Computed values

[PBE] rhombohedral ordered CdS0.2Se0.4Te0.4 [R3m]: electronic density of states near the Fermi level (within about 0.2 eV) = 0.220 states/eV per atom